[r2SCAN molecular dynamics] amorphous SiO2 bearing OH, in a rearranged configuration, recoil ejection of Si from the surface, kick along the outward normal to the Si atom and not to its ligands, which has 4 Si-O bonds to the surface or its ligands and lies 2.57 Å below the highest atom, 1.45 nm² cell at 0 K, one trajectory after a recoil of 29.8 eV, the departing fragment being the kicked atoms with any ligands that hung on them, less any that have broken away (remark: a learned potential made the glass): restoring (binding) force on the ejecting fragment at 54.65 fs = 1.66 eV/Å, restoring (binding) force on the ejecting fragment at 66.2 fs = 1.11 eV/Å, restoring (binding) force on the ejecting fragment at 78.05 fs = 0.68 eV/Å, restoring (binding) force on the ejecting fragment at 89.71 fs = 0.40 eV/Å